Computed values

Crystal, Symmetry, Method, Cell volume per atom [Å³/atom]
YMgScS4, "Imma, no. 74", r2SCAN, 23